Calculations on Ba$_{2}$CoNiSe$_{4}$ [P4mm] with DFT (PBEsol) yield an average volume per atom of 23 A^3/atom. Calculations on W$_{2}$N [P$\bar{3}$1m] (biaxial ε$_{∥}$ = -1%, (0001) plane) with PET-OMat-S (machine-learned potential) yield an average volume per atom of 12 A^3/atom.